| compound | symmetry | theory | remark | net moment [μB/atom] |
|---|---|---|---|---|
| AgRuF₆ | R3̄ | DFT-PBE | - | 0.00 |
| TlCuZn₂Te₄ | I4̄2m | r²SCAN+rVV10 | - | 0.00 |
| RbCuPdSe₅ | P2₁/m | r²SCAN+rVV10 | - | 0.00 |
| K2MnRuO4 | P2/m | r²SCAN+U | the magnetic order is undecided | 0.00 |
| CdAl₂Te₄ | I4̄2m | r²SCAN+rVV10 | - | 0.00 |
| Ba₃SrCa₂W₂O₁₂ | P1 | DFT-r2SCAN | - | 0.00 |
| Ta₂OsIr | I4/mmm | DFT-PBE | - | 0.00 |
| CsCuTe | Pnma | DFT-r2SCAN | - | 0.00 |
| RuTcI₄Cl₂ | C2/m | HSE06+D3 | - | 0.00 |
| NaLi₂N | R3̄m | DFT-r2SCAN | - | 0.00 |
| ClOF₃ | Cm | DFT-r2SCAN | - | 0.00 |
| Co₂(OH)₃Br | R3̄m | DFT-r2SCAN | the magnetic order is undecided | 0.33 |
| NaMn₂CuAs₂ | P4/nmm | DFT-r2SCAN | - | 0.00 |
| Rb2CoPdCl6 | Fm-3m | r²SCAN+U+rVV10 | - | 0.10 |
| SrOs₂P₂ | I4/mmm | DFT-r2SCAN | - | 0.00 |
| K2CO3 | Pmmn | DFT-r2SCAN | - | 0.00 |